| Crystal | Symmetry | Case | Method | Remark | Result |
|---|---|---|---|---|---|
| low-cristobalite SiO2(101) (single-silanol coverage: 4.9 nm⁻²) | - | band of the symmetric N-C stretch of CH3 bonded to N (mixed with the rock of CH3 bonded to N; one mode per cell) at the reacting site after the step O-H* + SiMe2(NMe2)2 → O-SiMe2(NMe2)* + HNMe2, cell area 1.6 nm² | DFT-PBEsol | such values missed their lab check in r2SCAN+rVV10; the product may have lower forms | band position (harmonic approximation) 935 cm-1 |
| β-Si3N4(0001) with 6.0 NH2 and 6.0 NH per nm² | - | band of the antisymmetric N-H stretch of weakly hydrogen-bonded NH2 bonded to Hf and Si (one mode per cell) at the reacting site after the step N-H* + Hf(OMe)4 → N-Hf(OMe)3* + MeOH, 1.5 nm² cell | r²SCAN+rVV10 | such values missed their lab check in r2SCAN+rVV10; the product may have lower forms | band position (harmonic approximation) 3593 cm-1; harmonic wavenumber ν̃ of the deuterated analogue (D instead of H) 2648 cm-1 |
| c-silicon | - | nickel–carbon defect pair (Ni_i–C_Si), charge 0, Cs symmetry, local vibrational mode: the 3rd highest of 3 found about its light atoms | DFT-r2SCAN | further local modes may be missing | harmonic wavenumber ν̃ 595 cm-1; harmonic vibrational frequency (64-site supercell, single k-point) 595 cm-1; harmonic vibrational wavenumber after ¹²C → ¹³C isotopic substitution of the defect's C 577 cm-1 |
| hydroxyl-terminated α-Al2O3(0001) (15.3 μ-OH/nm²) | - | band of the scissor of SiH2 bonded to Cl and O (mixed with the wag of SiH2 bonded to Cl and O; one mode per cell) at the reacting site after the step O-H* + SiH2Cl2 → O-SiH2Cl* + HCl, cell area 1.4 nm² | r²SCAN+rVV10 | such values missed their lab check in r2SCAN+rVV10; the product may have lower forms | band position (harmonic approximation) 1027 cm-1; harmonic wavenumber ν̃ of the deuterated analogue (D instead of H) 748 cm-1 |
| monoclinic HfO2 | P21/c | Zr on Hf's site next to interstitial N, charge +2, C1 symmetry, local vibrational mode: the highest of 2 | DFT-r2SCAN | its lab check passed, but had no case like this | harmonic wavenumber ν̃ 1093 cm-1; harmonic vibrational frequency with the defect's ¹⁴N replaced by ¹⁵N 1070 cm-1 |
| 4H-silicon carbide | - | hydrogen–nitrogen defect pair (H_i–N_C), 4H polytype, charge 0, Cs symmetry, local vibrational mode: the 2nd highest of 4 | PBEsol at r²SCAN's lattice | - | harmonic wavenumber ν̃ 1456 cm-1 |